First-principles data

Formula & Case & Functional & Remark & Isotropic ¹⁷O hyperfine coupling a [MHz] & Axial ¹⁷O hyperfine coupling b (A∥ = a + 2b) [MHz] & Net spin on the atom (in its Voronoi cell) [electrons] \\
\hline
monoclinic HfO$_2$ & native O interstitial next to a Ti-for-Hf substitution, charge -1, spin 1/2, about C1 symmetry, nucleus: O with 3 Hf at 2.05 to 2.10 Å, 4.43 Å from the atom with the most spin & PBEsol on HSE06 geometries & this charge is never the stable one & -4.98 & -4.50 & 0.028 \\